We ran r²SCAN+rVV10 on monoclinic MnSnSe3 (space group P2_1/m) and found that its formation energy is -0.59 eV atom⁻¹.